Computed values

compound	system	functional	remark	Bader charge of the reacting Si atom at the transition state [e]	Bader charge of the reacting O atom at the transition state [e]	Bader charge of the reacting Mo atom at the transition state [e]	Bader charge of the reacting Cl atom at the transition state [e]
a-SiO2 with a surface OH coverage of 4.1 per nm²	reaction [C2F3O2]* + MoO2Cl2 → Cl* + [C2F3O2]MoO2Cl at a full inhibitor layer of CF3COOH (bound by CF3COOH + OH* → C2O2F3* + H2O; 3.4 per nm²), supercell area of 1.45 nm²	r²SCAN+rVV10	one patch of a glass that a learned potential made; the slab has a lower form	3.26	-1.25	2.54	-0.66